Calculated properties

H8As2ClF (F-43m) / PBEsol / electron effective mass: 0.37 m_e